Task: estimate the r²SCAN+rVV10 result for the (013) CsInBiSb3 surface in Pnma, No. 62.
Answer: specific surface energy 0.5 J/m2

Task: estimate the r2SCAN meta-GGA result for FeIr5 in Cmmm.
Answer: atomic volume 14 Å³ per atom

Q: What does r²SCAN+rVV10 give for Rb2CdGeTe4 in Fddd, No. 70?
A: The net magnetic moment μ is 0.0 Bohr magnetons per atom.

Task: estimate the r2SCAN meta-GGA result for CaCu2Ga in P63/mmc.
Answer: crystal density 5.24 g cm⁻³, signed distance to the hull of all other phases (positive above) 7 meV atom⁻¹, cohesive energy 3.48 eV per atom and density of states at the Fermi level 0.36 per eV per atom